First-principles data

According to PBE0, tetragonal SnSi2Ge3 (No. 119) has a calculated band gap Eg of 1.40 eV.
At the DFT (PBEsol) level, MnP-type PtSi (biaxially strained by -3% in the (001) plane) shows a maximum first-shell Si–neighbour separation r_max of 2.761 Å and a perpendicular strain ε⊥ along the (001) normal of 3.244 %.